Simulation summary

## N vacancy close to the Si3N4/GaN interface for the two polar orientations of GaN, 3.9 Å into the GaN from interface 1, the Ga face, (0001), of GaN against Si3N4, at a site bonded to 4 Ga
HSE06 results
remark: one site in one model; this method missed its lab check
isotropic Ga-69 hyperfine coupling constant of the atom with the largest spin density, charge state +2: 93.6 MHz

## rutile tin dioxide in P4_2/mnm, hydrogen interstitial defect adjacent to a vacancy on the tin sublattice, charge -3, atom: O with 1 H at 0.99 Å and 2 Sn at 2.05 to 2.09 Å, 1.0 Å from the defect
r²SCAN results
ground-state partial charge on oxygen from Bader analysis: -1.33 e
defect-induced change in the Bader charge on oxygen: -0.04 e

## InGaZnO4 (R3m) with H on 2.78% of the O sites (1.4×10²¹ cm⁻³), crystal with Ga and Zn in separate layers, periodic array of neutral dopants, site beside 1 Ga and 3 Zn, at the undoped r2SCAN lattice, site symmetry m, no spin-orbit coupling
HSE06 on r²SCAN geometries results
remark: not checked against measurements
doped-to-undoped band velocity ratio at the Fermi surface, corrected for supercell band folding: 0.93
spectral weight retained by the unfolded band at EF: 90 %
projection of the band onto H atoms at the Fermi surface: 0.6 %
projected weight of the undoped band on the atom to be replaced, at the Fermi surface: 1.2 %

## non-crystalline In–Ga–Zn oxide with [In]:[Ga]:[Zn] = 10:1:1, In atom (bonded to 5 O; 3.22 Å from the defect) at interstitial H (charge -1; as a hydroxyl; nearest metals In at 2.6 Å, In at 2.6 Å, In at 2.8 Å, In at 2.9 Å and In at 3.0 Å)
r²SCAN results
remark: not checked against measurements; a learned potential made the glass; it may ionize in a larger cell; metals trap two of the electrons, and in HSE06 such forms are almost never as stable as charge +1; includes a lasting rearrangement of the glass; without the cell's charged background, about 0.2 eV higher per unit of positive charge; with the core hole its sign may differ
In 1s binding energy shift without final-state effects, relative to the In average in the defect-free film: 0.07 eV
In 1s binding energy shift in the initial-state approximation, relative to the same atom without the defect: 0.21 eV